Calculations on Pt2CoNiAl6 (Pm) (+3% (001) biaxial strain) with WC yield an electronic DOS in a window of about ±0.2 eV centered on the Fermi energy of 0.318 states/eV per atom.
Calculations on Sc2CoGa (P4/mmm) with r²SCAN+SOC yield an electronic DOS in a window of about ±0.2 eV centered on the Fermi energy of 0.450 states/eV per atom, a maximum local spin moment of 1.481 Bohr magnetons and a maximum on-site orbital magnetic moment (absolute value) of 0.045 Bohr magnetons.
Calculations on Mn2Co3NiAu2N (Fmm2) (-1.5% biaxial strain in the (001) plane) with r²SCAN yield an electronic DOS in a window of about ±0.2 eV centered on the Fermi energy of 0.548 states/eV per atom, a spin polarization near the Fermi level of -24.75 %, a maximum local spin moment of 3.320 Bohr magnetons, an E_strain of 4.025 meV atom⁻¹ and a ⟨σ∥⟩ (tension positive) of -3.867 GPa.
Calculations on HfTaSeTe3 (Pm) (-2% biaxial strain in the (001) plane) with r²SCAN yield an electronic DOS in a window of about ±0.2 eV centered on the Fermi energy of 0.433 states/eV per atom.
Calculations on Pd4CuIn (F-43m) with MS-PBEl yield an electronic DOS in a window of about ±0.2 eV centered on the Fermi energy of 0.577 states/eV per atom.
With r²SCAN, we obtain for CoNi2Ga3 (P4/mmm) an electronic DOS in a window of about ±0.2 eV centered on the Fermi energy of 0.485 states/eV per atom, a Hill shear modulus of 57.34 GPa, an isotropic Young's modulus in the Voigt–Reuss–Hill (VRH) scheme of 155.8 GPa, a C11 of 233.0 GPa, a C12 of 149.8 GPa and a C13 of 172.2 GPa.
Calculations on Z phase (NbCrN) (uniaxial strain ∥ [110]: +1%, transverse dimensions constant) with r²SCAN+rVV10 yield an electronic DOS in a window of about ±0.2 eV centered on the Fermi energy of 0.371 states/eV per atom.
Calculations on PtV2S6 (C2/m) (-1% [010] uniaxial strain) with r²SCAN+D3(BJ) yield an electronic DOS in a window of about ±0.2 eV centered on the Fermi energy of 0.165 states/eV per atom, an E_strain of 0.879 meV atom⁻¹ and a σ_uniaxial (tensile > 0) of -1.663 GPa.
Calculations on RuRh4Ni5 (P3m1) with TM yield an electronic DOS in a window of about ±0.2 eV centered on the Fermi energy of 1.573 states/eV per atom, a spin polarization near the Fermi level of -36.11 % and a maximum local spin moment of 0.783 Bohr magnetons.
With GGA-PBEsol, we obtain for Ni5PbAs (P4/mmm) (keeping the Ni5GeAs lattice) an electronic DOS in a window of about ±0.2 eV centered on the Fermi energy of 0.569 states/eV per atom.
With r²SCAN, we obtain for Ti2Co3Ni2Al3 (P4mm) (pressure: 8 GPa) (remark: doubtful: the cells may be in different spin or electronic states, so their differences needn't come from the stated change) an electronic DOS in a window of about ±0.2 eV centered on the Fermi energy of 0.590 states/eV per atom, a spin polarization near the Fermi level of 15.35 % and a maximum local spin moment of 1.104 Bohr magnetons.
Calculations on antimony dioxide (SbO2) (I41/amd) (keeping the BiO2 lattice) with GGA-PBEsol yield an electronic DOS in a window of about ±0.2 eV centered on the Fermi energy of 0.208 states/eV per atom.
With BEEF-vdW, we obtain for TiTaCo4Pt2 (Pmm2) an electronic DOS in a window of about ±0.2 eV centered on the Fermi energy of 0.626 states/eV per atom, a spin polarization near the Fermi level of -79.21 % and a maximum local spin moment of 1.207 Bohr magnetons.
Calculations on Pd4Cu3Sn2 (C2/m) (+2% (100) biaxial strain) with BLYP yield an electronic DOS in a window of about ±0.2 eV centered on the Fermi energy of 0.293 states/eV per atom.
With HSE, we obtain for Ti4NiAg (P4/mmm) (-1% (110) biaxial strain) an electronic DOS in a window of about ±0.2 eV centered on the Fermi energy of 0.487 states/eV per atom, an E_strain of 1.836 meV atom⁻¹ and a ⟨σ∥⟩ (tension positive) of -1.870 GPa.
With HSE, we obtain for MgLa2Cu3Al4 (P-4m2) an electronic DOS in a window of about ±0.2 eV centered on the Fermi energy of 0.555 states/eV per atom.